Calculated properties

Q: What does transition-state theory on r2SCAN+rVV10 give for the reaction C9H13O3Si* + H2 → SiPh(OMe)3 + H* at a full inhibitor layer of trimethoxy(phenyl)silane (bound by SiPh(OMe)3 → SiC9H13O3* + ½ H2; 1.3 per nm²) on bare tungsten(110) (1.48 nm² supercell, gas pressure 10 Pa) (remark: this method missed its lab check on layers' densities and losses; some of the layer's molecules broke further as it was packed)?
A: The Arrhenius activation energy of the reaction from the adsorbed state (250 °C) is 0.46 eV, the log10 of the prefactor of the reaction from the adsorbed state in s⁻¹ (250 °C) is 11.6, the log10 of the rate constant of the reaction from the adsorbed state in s⁻¹ (250 °C) is 7.2, the log10 of the reverse rate constant in s⁻¹ (250 °C) is -2.7, the Arrhenius activation energy of desorption of the gaseous product (250 °C) is 4.11 eV and the log10 of the prefactor of desorption of the gaseous product in s⁻¹ (250 °C) is 22.6.

Task: estimate the rev-vdW-DF2//r2SCAN+rVV10 result for the reaction Ru(tmm)(CO)3 → C7H5O3Ru* + H* (by C-H scission; Ru(tmm)(CO)3 = tricarbonyl(trimethylenemethane)ruthenium) at a full inhibitor layer of diethyl disulfide (bound by Et2S2 → 2 C2H5S*; 2.5 per nm²) on bare Ru(0001) (1.57 nm² cell) (remark: not checked against measurements; the inhibitors move aside, over an unknown barrier).
Answer: reaction energy (from the separated reactants to the adsorbed products) 0.25 eV

Q: What does ωB97M-V//r2SCAN+rVV10 give for tris(methylcyclopentadienyl)yttrium adsorbed on a full inhibitor layer of butanethiol (bound by BuSH + OH* → C4H9S* + H2O; 3.3 per nm²) on amorphous HfO2 with 6.7 OH per nm² (1.19 nm² cell) (remark: not checked against measurements; crowded by its periodic images; one patch of a glass that a learned potential made)?
A: The molecular adsorption energy (negative if bound) is -1.11 eV.

Task: estimate the r2SCAN+rVV10 result for the reaction O-[C3H9Si]* + NiCp2 → O-Ni(C5H5)* + [C3H9Si]C5H5 (NiCp2 = bis(cyclopentadienyl)nickel) at a full inhibitor layer of (dimethylamino)trimethylsilane (bound by SiMe3(NMe2) + H* → SiC3H9* + C2H7N; 0.7 per nm²) on methyl-terminated amorphous SiO2 with residual OH (2.8 Si-CH3 and 1.4 OH per nm²), a model of SiOCH (1.45 nm² supercell) (remark: an unconfirmed saddle; its electronic state is in doubt; one patch of a glass that a learned potential made; the slab may have a lower form).
Answer: reacting Si-C distance at the transition state 2.21 Å, reacting Ni-O distance at the transition state 1.98 Å, reacting Si-O distance at the transition state 2.03 Å, reacting Ni-C distance at the transition state (shortest of 5) 2.04 Å and reacting Ni-C distance at the transition state (longest of 5) 3.48 Å